According to DFT (r2SCAN), L21 ErCu2In has an Er d DOS at E_F of 0.65 per eV per Er atom.